According to r²SCAN+D3(BJ), tetragonal NOBrF4 in No. 108 (at p = 1 GPa) (remark: doubtful: two programs disagree under rev-vdW-DF2) has a directional harmonic mean hole mass ⟨1/mh*⟩⁻¹ of 6.696 m_0. At the DFT-PBEsol level, ScHfCoZn in P4mm (no spin) shows a volume of 16.3 Å3/atom. According to LAK, cubic Lu3InC in No. 221 has an average DOS within approximately ±0.2 eV of the Fermi level of 0.095 states/eV per atom. According to N12, AlBPSb in Pm (-3% biaxial strain in the (001) plane) has a R at 589 nm of 35.62 %, an index of refraction at 589 nm of 3.730, a 589 nm extinction coefficient of 0.894, an index of refraction at 193 nm of 1.329 and a 193 nm extinction coefficient of 2.800. According to DFT-r2SCAN, Ti4C2TeSe in P-6m2 (on the lattice of Zr4C2TeSe) has a calculated band-gap energy of 0.00 eV. According to DFT-PBEsol, trigonal RbLiPtF6 in No. 162 has a calculated band-gap energy of 0.00 eV. At the DFT-HSE06 level, V9O17 in P-1 (+1.5% biaxial strain in the (001) plane, other dimensions held) shows a magnetic moment of 0.42 μ_B/atom. According to MACE-MPA-0 (machine-learned potential), trigonal AuSnCo6In4 in No. 156 has a VRH shear modulus G of 18.46 GPa, a Young's modulus (Voigt–Reuss–Hill average) of 51.73 GPa, a c11 of 134.5 GPa, a c12 of 99.10 GPa, a c13 of 62.94 GPa and a c33 of 97.18 GPa.